Computed values

| formula | space group | system | method | result |
|---|---|---|---|---|
| hexagonal CaMg6La | P-6m2 | - | PBEsol | mean density of states in a window of roughly ±0.2 eV centred on E_F 0.877 states/eV per atom; Voigt–Reuss–Hill shear modulus 6.35 GPa; E_Hill 17.91 GPa; C11 40.49 GPa; C12 38.36 GPa; C13 18.03 GPa |
| tetragonal La2Co4GeSb3 | P-4m2 | - | mBEEF | mean density of states in a window of roughly ±0.2 eV centred on E_F 0.640 states/eV per atom; spin polarization P close to the Fermi level -6.55 %; maximum site-projected spin moment 1.025 Bohr magnetons |
| monoclinic Y2NiZn | P21/m | - | PBEsol | mean density of states in a window of roughly ±0.2 eV centred on E_F 0.841 states/eV per atom |
| BaSrMg2Si2 | P4mm | -3.6% uniaxial strain along [100], other dimensions held | SCAN | mean density of states in a window of roughly ±0.2 eV centred on E_F 0.070 states/eV per atom |
| tetragonal Cs2La2Bi2S | I4/mmm | at the lattice parameters of Cs2Lu2Bi2S | r2SCAN | mean density of states in a window of roughly ±0.2 eV centred on E_F 0.416 states/eV per atom |
| cubic Ti7Te | Fm-3m | at the lattice parameters of Zr7Te | LDA | mean density of states in a window of roughly ±0.2 eV centred on E_F 2.002 states/eV per atom; maximum site-projected spin moment 0.000 Bohr magnetons |
| rhombohedral SnPd3Te6 | R3m | - | PBEsol | mean density of states in a window of roughly ±0.2 eV centred on E_F 0.476 states/eV per atom |
| monoclinic ordered Hf0.5Ti0.5S0.5Se1.5 | Pm | under +4.5% shear between [010] and [100] | vdW-DF-C09 | mean density of states in a window of roughly ±0.2 eV centred on E_F 0.127 states/eV per atom |
| trigonal AuPd2AgSn2 | P3m1 | at the lattice parameters of AuPd2NiSn2 | rMS-RPBEl | mean density of states in a window of roughly ±0.2 eV centred on E_F 0.276 states/eV per atom |
| PdAgBr6 | C2/m | +1.5% biaxial strain in the (001) plane, other dimensions held | TASK | mean density of states in a window of roughly ±0.2 eV centred on E_F 0.361 states/eV per atom |
| tetragonal Mn3FePt4 | P4/mmm | at the lattice parameters of Mn3FeCo4 | rVV10 | mean density of states in a window of roughly ±0.2 eV centred on E_F 1.392 states/eV per atom; spin polarization P close to the Fermi level -38.50 %; maximum site-projected spin moment 2.907 Bohr magnetons; magnetocrystalline anisotropy energy (positive for an easy axis) 0.023 meV atom⁻¹; E_MCA/V (easy axis positive) 0.319 MJ/m³; orbital part of the moment on the most strongly magnetic element 0.042 Bohr magnetons |
| orthorhombic Mg4CuSe5 | Immm | - | HSE06 | mean density of states in a window of roughly ±0.2 eV centred on E_F 0.147 states/eV per atom |
| orthorhombic NbMoCu3Al3 | Pmm2 | uniaxial strain ∥ [001]: -1.2% | PBEsol | mean density of states in a window of roughly ±0.2 eV centred on E_F 0.567 states/eV per atom |
| orthorhombic ordered LaP0.25Sb0.25As0.5 | Cmmm | (001) in-plane biaxial strain of -1.5% | HSE06 | mean density of states in a window of roughly ±0.2 eV centred on E_F 0.045 states/eV per atom |
| orthorhombic SrLi2Pd | Cmcm | - | LDA | mean density of states in a window of roughly ±0.2 eV centred on E_F 0.397 states/eV per atom |
| cubic Si3Sb4 | P-43m | - | WC | mean density of states in a window of roughly ±0.2 eV centred on E_F 0.173 states/eV per atom |